Compound  System  Theory  Remark  QCC C_Q for In-115 [MHz]
amorphous InGaZnO4 with a low mass density of 4.75 g cm⁻³  In atom (bonded to 4 O at 2.01 to 2.10 Å), non-defective cell, melt-quench realization 8  LAK on r2SCAN geometries  such values missed their lab check, which had only other elements; a learned potential made the glass  -113